Formula  Symmetry  Case  Method  Result
V3Co  Pm-3n  in the unit cell of V3Ir  BLYP  near-Fermi-level density of states (DOS, window half-width ≈ 0.2 eV) 1.020 states/eV per atom; largest on-site spin moment 0.000 Bohr magnetons
rutile-type IrO2  -  under an applied pressure of 6 GPa  r2SCAN meta-GGA  near-Fermi-level density of states (DOS, window half-width ≈ 0.2 eV) 0.457 states/eV per atom
Zr2Ni  I4/mcm  +1.2% uniaxial strain along [100]  DFT (PBEsol)  near-Fermi-level density of states (DOS, window half-width ≈ 0.2 eV) 1.027 states/eV per atom; Drude plasma energy ħω_p averaged over directions 3.381 eV; (ρλ)_avg over directions 12.31 10⁻¹⁶ Ω m²; energy relative to the unstrained structure 0.682 meV/atom; uniaxial stress σ (positive in tension) 0.954 GPa
TaTiC2  P4/mmm  -  PET-OMAD-S (machine-learned potential)  bulk modulus 271 GPa